DFT results

With DFT-r2SCAN, we obtain for orthorhombic MnRbFrF₅ in Pmmm a total magnetic moment per atom of 0.0 μB/atom.
Calculations on orthorhombic Al₄Pt₅PdCe₂ in Cmmm (in the Ca₂PdPt₅Al₄ lattice) with DFT-r2SCAN yield a total magnetic moment per atom of 0.2 μB/atom.
With DFT-PBEsol, we obtain for hexagonal PdFeS₂ in P6̄m2 (-1% uniaxial deformation along [0001]) (remark: doubtful) a total magnetic moment per atom of 0.2 μB/atom.
With PBEsol+U, we obtain for orthorhombic CrCuSr₂O₃S in Pmmn (moments alternating up-down-up-down) a total magnetic moment per atom of 0.0 μB/atom.
Calculations on cubic AlCo₂Si in Fm3̄m (↑↓↑↓ spin stacking of (001) planes) with OFR2 yield a total magnetic moment per atom of 0.0 μB/atom.
Calculations on tetragonal GaNi₉Sc₂ in P4/mmm ((001) in-plane biaxial strain of +2.4%, no out-of-plane cell relaxation) with HSEsol (remark: doubtful: the cells may be in different spin or electronic states, so their differences needn't come from the stated change) yield a total magnetic moment per atom of 0.2 μB/atom.
Calculations on orthorhombic W₃VO₈ in Immm (-1.2% uniaxial deformation along [001]) with DFT-PBEsol (remark: doubtful: the cell isn't fully relaxed) yield a total magnetic moment per atom of 0.0 μB/atom.
With DFT-PBEsol, we obtain for monoclinic Pd₂Pt₃Fe₄ in C2/m a total magnetic moment per atom of 1.5 μB/atom.